Computed values

## Ca1 Ga2 [Imma]
GGA-PBEsol results
resistivity at 300 K: 31 μΩ cm

## rammelsbergite (NiAs2) [Pnnm]
GGA-PBEsol results
resistivity at 300 K: 16 μΩ cm

## Os1 Tc1 Zr2 [Fm3̄m]
r²SCAN results
resistivity at 300 K: 5 μΩ cm

## Al4 Co1 Sc1 Si1 [P4/mmm]
GGA-PBEsol results
resistivity at 300 K: 13 μΩ cm